First-principles data

V3O7 (trivanadium heptaoxide) [Pmmn, No. 59], point defect Vac_{O}^{0} (site 1 of 3), supercell size: 40 atoms, chemical potential limit: O-rich
functional: r2SCAN+D3(BJ)
energy of formation: 2.56 eV

Al1 Fe1 Ru1 Ti1 [F-43m, No. 216], (110) slab, 6.3 Å thick film
functional: PBEsol
work function Φ: 4.64 eV

Ag2 Pd5 Zr1 [I4/mmm, No. 139]
functional: PET-MAD-S 1.6 (machine-learned potential)
volume per atom: 16.2 Å^3/atom

rutile (titanium(IV) oxide), point defect Co_{Ti}, substitution level 1/16
functional: PBEsol
net spin magnetic moment per cell: 1 μB
largest local magnetic moment (spin contribution): 0.685 μB

In2 Ni1 Sc2 Sn4 [Cmmm, No. 65]
functional: PBEsol
bulk modulus: 76 GPa

V2S3 [R-3c], (10-11) surface, 4.6 Å film
functional: TM
work function Φ: 5.05 eV

Ag1 Au2 In2 Sn1 [P-4m2, No. 115]
functional: PBEsol
electronic density of states near the Fermi level (within about 0.4 eV): 0.352 states/eV per atom

Ge1 Ru1 Si1 [P4/nmm, No. 129], (001) slab, 10.7 Å thick film
functional: MS2
calculated Eg: 0.00 eV

Ga1 In1 Te3 [P1, No. 1], point defect Ga_{In}^{0}, pure-element reservoirs, 30-atom supercell
functional: r²SCAN
energy of formation: 0.15 eV

PdSi2P3 [Imm2], As substituting for P (next to 2 Pd and 2 Si), 1 in 15
functional: PBEsol
electronic density of states near the Fermi level (within about 0.4 eV): 0.153 states/eV per atom

Al1 As1 Ga2 Se3 [Cm, No. 8], (010) slab, 5.8 Å thick film
functional: HSE06
remark: doubtful: the cell's symmetry or starting geometry may have kept it from a lower structure
EA: 4.20 eV

Au2 In3 Sb1 [P-4m2, No. 115], point defect Zn_{Au}, substitution level 1/8
functional: SevenNet-l3i5 (machine-learned potential)
substitution energy E_sub: 0.66 eV

Au2 Ca4 Sr1, film with its surfaces parallel to the (001) planes, ≈8-Å-thick layer with the outermost Ca substituted by Mg, indices in the ordered crystal's lattice basis
functional: r²SCAN
calculated Eg: 0.00 eV

Bi1 I6 Na1 Tl2 [R3, No. 146], point defect Br_{I} (site 1 of 2), substitution level 1/18
functional: DD-RSH-CAM
calculated widest gap in the density of states around EF: 3.725 eV
calculated ε(lowest unoccupied) − ε(highest occupied): 3.725 eV

Ge3 Pd1 Pt7 Si5 [Pm, No. 6], point defect V_{Pt}^{0} (next to 1 Ge, 4 Pt and 5 Si), supercell size: 32 atoms
functional: r²SCAN
mean radial shift ⟨Δr⟩ of the defect's first neighbours (negative if inward): -0.096 Å
max. displacement of host atoms: 0.289 Å

Hf2S (dihafnium sulfide) [P63/mmc, No. 194], vanadium-on-hafnium substitution, substitution level 1/16
functional: HSE06
substitution energy E_sub: 0.61 eV

Ba1 P1 Ru1 [P4/nmm, No. 129]
functional: PET-MAD-S 1.6 (machine-learned potential)
volume per atom: 27.0 Å^3/atom

Al4 Au3 Fe2 Rh3 [I4/mmm, No. 139]
functional: BEEF-vdW
magnetic moment per atom: 0.53 Bohr magnetons per atom

As1 Sb1 Se2 Y4 [P2/m, No. 10], point defect Y_{i}^{0}, supercell size: 32 atoms
functional: r²SCAN
electronic density of states near the Fermi level (within about 0.4 eV): 0.404 states/eV per atom

zeta-V4C3
functional: PBEsol
volume per atom: 9.5 Å^3/atom

hcp cobalt metal, point defect Ir_{Co}, substitution level 1/36
functional: r2SCAN+rVV10
substitution energy E_sub: 0.01 eV

Nb1 Ni2 Si2 [I4/mmm, No. 139], (100) slab, 5.4 Å thick film
functional: HSE06
work function Φ: 4.79 eV

O3 Os1 Tl1 [R-3, No. 148], (11-20) slab, 10.7 Å thick film
functional: PBEsol
surface energy: 0.61 J/m2

Ag1 Au4 Bi2 In3 [P3m1, No. 156]
functional: r²SCAN
electronic density of states near the Fermi level (within about 0.4 eV): 0.377 states/eV per atom